the gas-phase dissociative ionization e⁻ + Si(OH)(OMe)2 → Si(OMe)2 + OH⁺ + 2 e⁻ | B2GP-PLYP-D3(BJ)//ωB97X-D3(BJ) (remark: not checked against measurements) | 0 K thermochemical limit for the reaction 16.30 eV
gas-phase dissociative electron attachment e⁻ + Hf(NMe2)2(OEt) → Hf(NMe2)(OEt)⁻ + NMe2 | r²SCAN-D4//ωB97X-D3(BJ) (remark: not checked against measurements) | 0 K thermochemical limit for the reaction 3.60 eV
gas-phase dissociative electron attachment e⁻ + SnCl3(NMe2) → SnCl3⁻ + NMe2 | PBE0-D3(BJ)//ωB97X-D3(BJ) (remark: not checked against measurements) | 0 K thermochemical limit for the reaction -1.66 eV
dissociative electron attachment to gas-phase GeOBr yielding O⁻ and GeBr | B2GP-PLYP-D3(BJ)//ωB97X-D3(BJ) (remark: not checked against measurements) | 0 K thermochemical limit for the reaction 2.55 eV
electron-impact production of O⁺ from gaseous NO with neutral N and 2 free electrons in the final state | ωB97M-V//ωB97X-D3(BJ) (remark: not checked against measurements; unsure, as CCSD(T) disagrees) | 0 K thermochemical limit for the reaction 20.35 eV
the gas-phase dissociative ionization e⁻ + OsI2 → OsI⁺ + I + 2 e⁻ | PBE0-D3(BJ)//ωB97X-D3(BJ) (remark: not checked against measurements; includes a large, rough spin-orbit shift) | 0 K thermochemical limit for the reaction 11.21 eV
dissociative electron ionisation of isolated Bi(NH2)2 (products: Bi(NH2), NH2⁺, 2 e⁻) | CCSD(T)//ωB97X-D3(BJ) (remark: not checked against measurements) | 0 K thermochemical limit for the reaction 13.05 eV
reaction HfCl3(OAc)(g) + e⁻ → HfCl2(OAc)⁺(g) + Cl(g) + 2e⁻ | r²SCAN-D4//ωB97X-D3(BJ) (remark: not checked against measurements) | 0 K thermochemical limit for the reaction 11.54 eV
gas-phase DEA pathway of W(CO)5(NH3) with W(CO)5⁻ as the ionic fragment and NH3 as the neutral fragment | B2GP-PLYP-D3(BJ)//ωB97X-D3(BJ) (remark: not checked against measurements) | 0 K thermochemical limit for the reaction -0.65 eV
reaction ZnFI(g) + e⁻ → ZnI⁺(g) + F(g) + 2e⁻ | B2GP-PLYP-D3(BJ)//ωB97X-D3(BJ) (remark: not checked against measurements) | 0 K thermochemical limit for the reaction 13.33 eV
dissociative electron ionisation of isolated SbO(OH)2 (products: SbO(OH), OH⁺, 2 e⁻) | CCSD(T)//ωB97X-D3(BJ) (remark: not checked against measurements) | 0 K thermochemical limit for the reaction 14.69 eV
dissociative electron attachment to gas-phase SiH3I yielding H⁻ and SiH2I | ωB97M-V//ωB97X-D3(BJ) (remark: not checked against measurements) | 0 K thermochemical limit for the reaction 3.06 eV